Simulation summary

With DFT-PBEsol, we obtain for Y4N2STeSe in P-1 (ordered P-1 structure with 80% unlike-atom pairs) a formation energy from the elements of -1.86 eV/atom.
With rVV10, we obtain for C8H7ClO2Ru in P-1 a theoretical band gap of 2.45 eV.
Calculations on BiCrI6 in C2 with LDA (VWN) yield an electron effective mass of 1.44 mₑ.
With DFT-HSE06, we obtain for Ba3Sr2CaPd3Ag3 in C2 a V/N of 31.4 Å3/atom.